Calculated properties

cubic copper (Cu) (Fm3̄m), substitutional F-S pair (both on Cu sites), 108-site supercell, pair separation 3.02 Å, lattice-site separation 3.57 Å, 4 common host neighbors
functional: PBEsol on rescaled r2SCAN geometries
remark: the same calculation in r2SCAN missed its lab check on indium's pairs in Cu and Ag
pair binding energy (positive when binding is favorable): 0.244 eV